Simulation summary

When K₂AgAuS₂ in P6̄m2, No. 187 (ordered P6̄m2 structure with 50% unlike-atom pairs) is calculated with PBEsol, the total energy minus that of the P6̄m2 configuration in which 0% of pairs are unlike is 3.731 meV atom⁻¹. When Cs₂AgAuS₂ in Pmma, No. 51 is calculated with r2SCAN (remark: doubtful: it includes the strain energy of another functional's geometry), the total energy minus that of the P6̄m2 configuration in which 0% of pairs are unlike is 3.055 meV atom⁻¹.